an AuCuIn$_{4}$(100) slab (I422) (6.8 Å film) was studied in DFT (PBEsol) (remark: doubtful), where its electronic density of states near the Fermi level (within about 0.2 eV) equals 0.438 states/eV per atom.
A nanosheet of WSTe (R3m) (4 layers) was studied in DFT-LDA (remark: doubtful), where its work function equals 3.30 eV.
A sheet of SnS2 was studied in DFT (PBE), where its VBM depth below vacuum equals 6.81 eV.
Within DFT (PBE), a nanosheet of GeP is found to have an enthalpy of formation of -0.02 eV/atom.
Within MACE-MPA-0 (machine-learned potential), TaW2ZrS8 (Pmm2) (remark: doubtful: it includes the strain energy of another functional's geometry) is found to have an enthalpy of formation of -0.96 eV/atom.
Co2Cu (I4/mmm) was studied in MEAM (force field), where its G$_{VRH}$ equals 74.75 GPa, its E$_{Hill}$ equals 197.0 GPa, its stiffness matrix element C11 equals 288.9 GPa, its stiffness matrix element C12 equals 101.6 GPa, its stiffness matrix element C13 equals 144.2 GPa and its stiffness matrix element C33 equals 263.2 GPa.
Within AM05, a NiPdSi$_{2}$(100) slab (Pmn2$_{1}$) (10.2 Å film) is found to have a work function of 4.55 eV.
A neutral Ga vacancy (site 1 of 3) in GaAlSb2 (Cm) (36-atom cell, from the pure elements) was studied in DFT-LDA (remark: doubtful), where its defect formation enthalpy ΔH$_{f}$ equals 2.08 eV.